Simulation summary

monoclinic Mg7Nb18O36 in Pm, monoclinic
functional: r²SCAN
formation energy: -2.68 eV/atom

orthorhombic ordered Mg0.2Zn0.8O in Cmc2_1, orthorhombic
functional: HSE06
formation energy: -1.78 eV/atom

trigonal Zr6HgAl6C9Sb2 in P-3m1, trigonal
functional: r²SCAN+rVV10
formation energy: -0.62 eV/atom

Ba2Ac2Si2O9 in P21/c
functional: r²SCAN
formation energy: -3.40 eV/atom

Cu3S2 in R32
functional: r²SCAN
formation energy: -0.22 eV/atom

tetragonal ZrTiNi2Ge2 in P-4m2, tetragonal
functional: r²SCAN
formation energy: -0.78 eV/atom

Ti4O5 in I4/m
functional: GGA-PBEsol
formation energy: -2.84 eV/atom

monoclinic CuGe7V8O32 in Cm, monoclinic
functional: r²SCAN
formation energy: -2.15 eV/atom